First-principles data

PBE+D3 gives wurtzite InN (space group P63mc) a lowest zone-center optical phonon frequency (negative if imaginary) of 82.87 1/cm.
HSE06 gives a sheet of GaSe (on the lattice of GaTe) a calculated E_gap of 1.69 eV.
PBEsol gives AlSbP2Br2 (space group P2/m, #10) a shortest P–X distance (X in the first shell) of 2.117 Å and a maximum first-shell bond length around phosphorus of 2.117 Å.
PBE gives YAgZnP2 (space group P3m1, #156) a hole effective mass m_h* harmonically averaged over directions of 0.173 m_e.
PBE predicts that Mg4STe3 (space group P-4m2, #115) (+0.75% biaxial strain in the (001) plane) has an energy difference ΔE with respect to the unstrained lattice of 0.381 meV per atom and a mean in-plane stress σ_∥ (positive = tensile) of 0.264 GPa.
HSE06 predicts that HfZnO3 (space group R32, #155) has a calculated E_gap of 5.18 eV.
PBE gives Ge2InSb3Se8 (space group C222, #21) a density of states N(E) averaged over approximately E_F ± 0.4 eV of 0.295 states/eV per atom.
PBEsol gives HfZr2TiO8 (space group Cmm2, #35) (+2.4% biaxial strain in the (001) plane, other dimensions held) a calculated E_gap of 2.44 eV.
PBE gives TiW (space group Cmmm, #65) (+2% biaxial strain in the (001) plane, other dimensions held) a density of states N(E) averaged over approximately E_F ± 0.2 eV of 1.376 states/eV per atom and a mean Fermi speed of 4.020 10⁵ m/s.
Measurements on ScN (Fm-3m) find a Debye temperature of 721 K. PBEsol predicts that rocksalt ScN has a polycrystalline longitudinal sound velocity of 9.958 km s⁻¹, a transverse sound velocity v_t of the polycrystalline aggregate of 6.152 km s⁻¹ and a Debye temperature from elastic wave velocities of 903.3 K.
PBEsol gives Sn3N4 (space group P31c, #159) (remark: doubtful) a hole effective mass m_h* harmonically averaged over directions of 1.471 m_e.
MACE-MPA-0+D3(BJ) (machine-learned potential) predicts that Sn3Ge3N8 (space group Imm2, #44) has an E_f of -0.05 eV/atom.
In experiments on unstrained SiO2 (α-quartz, P3121), the electronic permittivity is 2.4. PBE predicts that low quartz (SiO2) (-0.8% biaxial strain in the (0001) plane) has a lowest zone-center optical phonon frequency (negative if imaginary) of 113.7 1/cm and an average electronic part of the relative permittivity of 2.437.
PBE predicts that BaSrHf2O6 (space group Fm-3m, #225) has a lowest zone-center optical phonon frequency (negative if imaginary) of -114.7 1/cm.
PBEsol predicts that InTaN2O (space group C2/m, #12) (at 6 GPa) has a cell volume per atom of 11.8 Å^3/atom.
GFN1-xTB (tight binding) gives Si5Ge2Sn3 (space group R3m, #160) (-1.5% biaxial strain in the (0001) plane) an energy difference ΔE with respect to the unstrained lattice of 3.875 meV per atom and a mean in-plane stress σ_∥ (positive = tensile) of -1.295 GPa.